Computed values

r2SCAN+rVV10 run on Cu₂ZrTe₃ [No. 12] finished: bulk modulus = 49 GPa
r2SCAN run on SrGa2 [P6/mmm] finished: bulk modulus = 48 GPa
r2SCAN run on orthorhombic erbium chromite finished: bulk modulus = 215 GPa
r2SCAN run on MnNiAs [No. 62] finished: bulk modulus = 125 GPa
r2SCAN run on MnFeGa₂ [No. 47] finished: bulk modulus = 121 GPa
r2SCAN run on Ir3Se8 [R-3] finished: bulk modulus = 96 GPa
PBEsol run on MoCrC [No. 14] finished: bulk modulus = 301 GPa
r2SCAN run on Sc2AsS [P63/mmc] finished: bulk modulus = 96 GPa